First-principles data

| formula | space group | system | method | refractive index at 589 nm, if that lies below the direct gap with spin-orbit coupling | birefringence at 589 nm, if that lies below the direct gap with spin-orbit coupling |
|---|---|---|---|---|---|
| Li11Ta3O9F4 | Cm | gap: HSE06, wavelength: 589, thickness: 500 | r2SCAN with spin-orbit coupling, by independent particles and with the shift to HSE06's gap, at 589 nm | 2.09 | 0.410 |
| TlLu(SO4)2 | R-3 | gap: HSE06, wavelength: 589, thickness: 500 | PBE with spin-orbit coupling, by independent particles and with the shift to HSE06's gap, at 589 nm | 1.79 | 0.001 |